aqueous cleavage of the In-O bond of In(OH)2(H2O)-OGa(OH)2(H2O) (a cluster model of an oxide of In, Ga, Zn or Sn, such as IGZO or ITO) by H3PO4, 3 further explicit waters, etchant at 1 mol/L, a path on which the metal first binds the new group | r2SCAN-D4/SMD//B3LYP-D4 (remark: this method missed its lab check; the change with temperature is unreliable; the metal has fewer neighbors than in many solids, so may react far more easily than its film; the metal may hold too few waters; ωB97M-V's barriers on metals are below measured ones; forms with a further bridge, which can be much lower, were left out) | log10 of the Eyring rate per bond in s⁻¹ (80 °C, 1 mol/L of etchant) 6.5 | log10 of the Eyring rate per bond in s⁻¹ (160 °C, 1 mol/L of etchant) 7.7
aqueous-phase water attack that breaks the Si-N bond of the Si oxynitride model cluster Si(OSiH3)(NH2)2-NHSiH3, 3 further explicit waters, in pure water, associative path | ωB97M-V/C-PCM//B3LYP-D4 (remark: this method missed its lab check; the change with temperature is unreliable; ωB97M-V's Si-N barriers are far below those from measured etch rates) | log10 of the Eyring rate per bond in s⁻¹ (80 °C, in pure water) -1.4 | log10 of the Eyring rate per bond in s⁻¹ (160 °C, in pure water) -0.4
wet-etch step in which HF in water breaks the Si-Ge bond of the SiGe cluster model SiF3-GeH3, 3 further explicit waters, etchant at 1 mol/L, associative path | LC-ωPBE-D3(BJ)/SMD//B3LYP-D4 (remark: this method missed its lab check; the change with temperature is unreliable; a lower path may exist; ωB97M-V's barriers for Ge and SiGe are far above those from measured etch rates) | log10 of the Eyring rate per bond in s⁻¹ (80 °C, 1 mol/L of etchant) -4.5
aqueous cleavage of the In-O bond of In(OH)2(H2O)-OGa(OH)2(H2O) (a cluster model of an oxide of In, Ga, Zn or Sn, such as IGZO or ITO) by HCl, 3 further explicit waters, etchant at 1 mol/L, its parts already together, a path on which the metal first binds the new group | PBE0-D3(BJ)/SMD//B3LYP-D4 (remark: this method missed its lab check; the change with temperature is unreliable; the metal has fewer neighbors than in many solids, so may react far more easily than its film; the metal may hold too few waters; ωB97M-V's barriers on metals are below measured ones; forms with a further bridge, which can be much lower, were left out) | log10 of the Eyring rate per bond in s⁻¹ (80 °C, 1 mol/L of preassociated etchant) 7.6
the aqueous cleavage of the Si-Si bond of Si(AsH2)(SiH3)(OH)-SiH3 (a cluster model of silicon with arsenic) by water, 3 further explicit waters, in pure water, direct path with no adduct | PBE0-D3(BJ)/SMD//B3LYP-D4 (remark: this method missed its lab check; the change with temperature is unreliable) | log10 of the Eyring rate per bond in s⁻¹ (80 °C, in pure water) -4.5 | log10 of the Eyring rate per bond in s⁻¹ (160 °C, in pure water) -2.9
aq. H2O2 oxidation of SiH2(GeH3)-GeH3 (Si-Ge bond, SiGe cluster model), 3 further explicit waters, etchant at 1 mol/L, multistep oxidation | PBE0-D3(BJ)/SMD//B3LYP-D4 (remark: this method missed its lab check; the change with temperature is unreliable; ωB97M-V's barriers for Ge and SiGe are far above those from measured etch rates) | log10 of the Eyring rate per bond in s⁻¹ (80 °C, 1 mol/L of etchant) -5.7
the aqueous cleavage of the Si-N bond of Si(OSiH3)2(OH)-NHSiH3 (a cluster model of silicon oxynitride) by HF2⁻, 3 further explicit waters, etchant at 1 mol/L, associative path | LC-ωPBE-D3(BJ)/SMD//B3LYP-D4 (remark: this method missed its lab check; the change with temperature is unreliable; a lower path may exist; ωB97M-V's Si-N barriers are far below those from measured etch rates) | log10 of the Eyring rate per bond in s⁻¹ (80 °C, 1 mol/L of etchant) 1.8
cleavage of the Si–C bond in Si(OH)F2-CH3, a molecular model of low-k organosilicate glass, by the HF2⁻ ion in water, 3 further explicit waters, etchant at 1 mol/L, associative path | DLPNO-CCSD(T)/CBS//B3LYP-D4 plus ωB97M-V/SMD solvation (remark: this method missed its lab check; the change with temperature is unreliable; B3LYP-D4 and ωB97M-V disagree, so the saddle may be misplaced) | log10 of the Eyring rate per bond in s⁻¹ (80 °C, 1 mol/L of etchant) -7.7